DFT results

Rh(111) surface, no adsorbates or surface termination groups, reaction Pt(MeCp)Me3 → Pt(MeCp)Me2* + Me* (dissociative adsorption), 0.99 nm² cell
functional: r2SCAN+rVV10
remark: r2SCAN+rVV10's magnetism here may be an artefact
d(Pt–C) at the TS (bond cleaved): 2.57 angstrom
minimum possible magnitude of the imaginary frequency at the saddle point: 131 cm-1